First-principles data

glassy B0.52Si0.48O1.74; r2SCAN+rVV10 (remark: a learned potential made the glass); harmonic specific heat at 500 K: 1.08 J g⁻¹ K⁻¹; harmonic specific heat at 600 K: 1.16 J g⁻¹ K⁻¹